ZrTi2VSi2Ge2 in Pmm2, 1 + 1 superlattice
functional: DFT-PBEsol
formation enthalpy: -0.5 eV atom⁻¹

HfZrTaNbSe8 in #10, 1 + 1 superlattice
functional: DFT (LDA)
remark: doubtful: it includes the strain energy of another functional's geometry
formation enthalpy: -1.0 eV atom⁻¹

cubic barium stannate
functional: DFT-PBE
formation enthalpy: -2.1 eV atom⁻¹

SnBiSbTe4, two-dimensional structure
functional: WC
remark: doubtful: it includes the strain energy of another functional's geometry
formation enthalpy: -0.2 eV atom⁻¹

Al2Ga2P3As in #6, 2 + 2 superlattice
functional: DFT-PBE
formation enthalpy: -0.5 eV atom⁻¹

Sb2Se2Te, two-dimensional structure
functional: SevenNet-l3i5+D3(BJ) (machine-learned potential)
formation enthalpy: -0.2 eV atom⁻¹

MoWAl2N4 in P3m1, 1 + 1 superlattice
functional: DFT-PBEsol
formation enthalpy: -0.7 eV atom⁻¹

GaInO3 in #8
functional: DFT-PBEsol
formation enthalpy: -1.7 eV atom⁻¹

La2SbO2 in #139
functional: DFT-PBEsol
formation enthalpy: -2.8 eV atom⁻¹

WSeTe in #187
functional: MACE-MPA-0+D3(BJ) (machine-learned potential)
formation enthalpy: -0.3 eV atom⁻¹

Mo2Co3Pt3 in #115
functional: SevenNet-l3i5 (machine-learned potential)
formation enthalpy: -0.1 eV atom⁻¹

Nb6InPt in #200, 1 + 1 superlattice
functional: SevenNet-l3i5 (machine-learned potential)
formation enthalpy: -0.2 eV atom⁻¹